Calculations on Mg4Hf4SbAs3 [No. 38] with r²SCAN+rVV10 (remark: doubtful: it includes the strain energy of another functional's geometry) yield a formation energy of -0.6 eV per atom.
Calculations on Pb8Se3Te5 [P2/m] with vdW-DF3-opt1 (remark: doubtful: it includes the strain energy of another functional's geometry) yield a formation energy of -0.4 eV per atom.
With r2SCAN meta-GGA, we obtain for La3B2N4 [No. 71] a formation energy of -1.5 eV per atom.
Calculations on TiIn3 [I4/mmm] with PET-OMAD-S (machine-learned potential) yield a formation energy of -0.1 eV per atom.
With r2SCAN meta-GGA, we obtain for CaYLuO4 [Cmc21] a formation energy of -3.7 eV per atom.
Calculations on Na2Li2ZrS4 [No. 12] with DFT (PBEsol) yield a formation energy of -1.4 eV per atom.
With DFT (PBEsol), we obtain for La4Ti2N4TeS3 [No. 38] a formation energy of -1.9 eV per atom.
Calculations on VPd6Cu2 [C2/m] with r2SCAN meta-GGA (remark: doubtful: it includes the strain energy of another functional's geometry) yield a formation energy of -0.1 eV per atom.
With PET-OMat-S (machine-learned potential), we obtain for Zn2HgS3 [No. 36] a formation energy of -0.6 eV per atom.
Calculations on Sr2IrBiO6 [No. 2] with DFT (PBEsol) (remark: not the ground state) yield a formation energy of -1.8 eV per atom.
With r²SCAN-L, we obtain for Mg4TiPt5 [No. 123] (remark: doubtful: it includes the strain energy of another functional's geometry) a formation energy of -0.9 eV per atom.
With r²SCAN-L, we obtain for HfZrAl [No. 194] a formation energy of -0.3 eV per atom.
Calculations on Sr2InNbO6 [P21/c] with HSE06 hybrid DFT yield a formation energy of -2.7 eV per atom.
Calculations on PtPd3Se8 [C2/m] with HSE06+D3(BJ) (remark: doubtful: it includes the strain energy of another functional's geometry) yield a formation energy of -0.4 eV per atom.
With DFT (PBEsol), we obtain for BaRhSbO6 [No. 149] a formation energy of -1.6 eV per atom.
With rSCAN, we obtain for LaSbO4 [No. 15] (remark: doubtful: it includes the strain energy of another functional's geometry) a formation energy of -2.6 eV per atom.
With PET-MAD-S 1.6+D3(BJ) (machine-learned potential), we obtain for Hf3TiS3Se5 [Pm] a formation energy of -1.6 eV per atom.
Calculations on Ag2HgGeTe4 [I-4] with r2SCAN meta-GGA yield a formation energy of -0.1 eV per atom.
Calculations on a sheet of PbCdBr2I2 [C2/m] (1 layer) with HSE06+D3(BJ) (remark: doubtful: it includes the strain energy of another functional's geometry) yield a formation energy of -1.0 eV per atom.
With SevenNet-l3i5 (machine-learned potential), we obtain for SrPd2Ga [No. 194] a formation energy of -0.7 eV per atom.
With LAK, we obtain for ZrFeNi2Pd2 [No. 44] (remark: doubtful: it includes the strain energy of another functional's geometry) a formation energy of -0.1 eV per atom.
With r²SCAN+rVV10, we obtain for Ni2SnAs [No. 59] a formation energy of -0.3 eV per atom.
With MACE-MPA-0 (machine-learned potential), we obtain for Sr6SiGeO2 [No. 31] a formation energy of -1.4 eV per atom.
Calculations on LiErS2 [R-3m] with SevenNet-l3i5 (machine-learned potential) yield a formation energy of -1.9 eV per atom.
With HSE06 hybrid DFT, we obtain for Sr2Rh3Sb4 [No. 69] (remark: doubtful: it includes the strain energy of another functional's geometry) a formation energy of -0.8 eV per atom.
With r²SCAN+SOC, we obtain for RuRh2Pt6 [No. 12] (remark: doubtful: it includes the strain energy of another functional's geometry) a formation energy of 0.0 eV per atom.
With HSE06 hybrid DFT, we obtain for Mg6ZnO7 [No. 139] (remark: doubtful: it includes the strain energy of another functional's geometry) a formation energy of -2.6 eV per atom.
Calculations on MgCu2GeTe4 [No. 121] with vdW-DF3-opt2 (remark: doubtful: it includes the strain energy of another functional's geometry) yield a formation energy of -0.2 eV per atom.
Calculations on CaY4Pt5 [P4/mmm] with SOGGA (remark: doubtful: it includes the strain energy of another functional's geometry) yield a formation energy of -1.0 eV per atom.
With r²SCAN+D3(BJ), we obtain for Sn3S3Se2Te [No. 8] a formation energy of -0.4 eV per atom.
Calculations on TiW2Mn [No. 129] with HSE06 hybrid DFT (remark: doubtful: it includes the strain energy of another functional's geometry) yield a formation energy of 0.3 eV per atom.
Calculations on W2RuPt [I4/mmm] with r²SCAN+SOC yield a formation energy of -0.1 eV per atom.